Simulation summary

Calculations on L12 Ir$_3$Ta (111) with RPBE (remark: on (111), next to Ir and Ta) yield an energy of CH4's fragments side by side in RPBE of 0.16 eV.